At the hybrid DFT (HSE06) level, the Ir(Cu) defect in Cu2Al3 [P-3m1, trigonal] (1/12 substitution) (remark: doubtful) shows a substitutional energy of -3.04 eV.
According to MS1, the Pb(Mo) defect (site 2 of 2) in Zn3Mo2O9 [P21/m, monoclinic] (1/4 substitution) (remark: doubtful: it includes the strain energy of another functional's geometry) has a substitutional energy of 8.86 eV.